r2SCAN run on Ir2GaBi (P-6m2) finished: D(E) averaged from about 0.2 eV below to about 0.2 eV above E_F = 0.423 states/eV per atom, avg. Fermi velocity v_F = 6.500 10⁵ m/s